First-principles data

Formula & System & Functional & Remark & Zr 3d5/2 binding energy shift relative to the substrate peak [eV] \\
\hline
bare (001) surface of monoclinic ZrO$_{2}$ & surface Zr atom (bonded to 6 O, and to O of the adsorbate; 1.1 Å below the adsorbate-free surface's top heavy atom) beside reacted acetylacetone (enol) (split into C5H7O2 (on Zr) and H (on O)), adsorption density 0.93 nm⁻² & PBEsol ΔSCF on r²SCAN+rVV10 geometries & its lab check passed, but had no case like this; the surface is metastable, as it has a lower form; other products may be lower; less sure for a transition metal in a compound & -0.04 \\